First-principles data

When the formation of NbCl4F(g) from 1/4 Nb4Cl16F4(s) (molecular crystal, space group P-1, Z = 1 in the primitive cell) is calculated with r2SCAN+rVV10//rev-vdW-DF2 (remark: the same calculation in rev-vdW-DF2 missed its lab check on differences between like compounds), the ΔE_sub (static, no vibrations) is 100.7 kJ/mol and the ΔH_subl at T = 298 K is 96.2 kJ/mol. When the sublimation Au2(C10H17N2)2(s) → Au2(C10H17N2)2(g) (C10H17N2 has SMILES CC1(C)CC2CC(C)(C)[N-]C2=N1) (molecular crystal, space group Pbca, Z = 4) is calculated with r2SCAN+rVV10//rev-vdW-DF2 (remark: the same calculation in rev-vdW-DF2 missed its lab check on differences between like compounds), the ΔE_sub (static, no vibrations) is 169.2 kJ/mol and the approximate solid-to-gas enthalpy change at 298 K (static energy change − 2RT) is 164.2 kJ/mol.